Calculated properties

According to r2SCAN, In at the Cu(111)/C-terminated 3C-SiC(-1-1-1) coincidence interface (on the highest-compression Cu site, 1 solute per 0.72 nm², 13:9 surface-cell ratio, 13.9° in-plane rotation, SiC under -1.4% and -1.4% strain) (remark: not checked against measurements; an idealized interface, with no sites tried inside the SiC) has an energy change on moving the solute from a substitutional site in bulk Cu to the segregation site of -0.12 eV.

According to ωB97M-V/SMD//B3LYP-D4, the aqueous cleavage of the Hf-O bond of Hf(OH)3-OHf(OH)3 (a cluster model of HfO2) by HF (no further explicit waters, etchant at 1 mol/L, a path on which the metal first binds the new group) (remark: this method missed its lab check; includes the metal's uptake of water; the metal may hold too few waters; forms with a further bridge, which can be much lower, were left out) has an electronic energy change on forming the reactant complex from the isolated reactants of -49.6 kJ mol⁻¹, an electronic energy of the first transition structure (Hf–F formation accompanied by H transfer) measured from the reactants at infinite separation of -45.4 kJ mol⁻¹, a first-intermediate electronic energy (after the metal binds a new group other than water, before bond cleavage) referenced to the reactants at infinite separation of -131.2 kJ mol⁻¹, an electronic energy of the second transition state (hydrogen transfer) with respect to the isolated reactants of -55.6 kJ mol⁻¹, a ΔE_el of INT2 vs. separated reactants (scissile bond intact, new non-aqua ligand on the metal) of -109.2 kJ mol⁻¹ and a ΔE(TS3, Hf–O cleavage) relative to isolated reactants of -64.8 kJ mol⁻¹.